Simulation summary

crystal, symmetry, theory, result
SnZnCu6, P-6m2, r²SCAN, imaginary part of the interband dielectric function at 0.5 eV 91; imaginary part of the interband dielectric function at 0.75 eV 69; imaginary part of the interband dielectric function at 1 eV 28; imaginary part of the interband dielectric function at 1.25 eV 12; imaginary part of the interband dielectric function at 1.5 eV 8.0; imaginary part of the interband dielectric function at 2 eV 5.2
Pt9PdTa2, P4/mmm, r²SCAN, imaginary part of the interband dielectric function at 3 eV 23; imaginary part of the interband dielectric function at 5 eV 7.6